Simulation summary

Compound, Symmetry, Theory, Result
FeTa₃, Pm3̄n, OFR2, mean atomic volume 15.9 A^3/atom
AlCuO₂, I4̄2d, MACE-MPA-0 (machine-learned potential), stiffness matrix element C11 135.8 GPa; stiffness matrix element C12 147.4 GPa; stiffness matrix element C13 115.8 GPa; stiffness matrix element C33 177.8 GPa; stiffness matrix element C44 50.85 GPa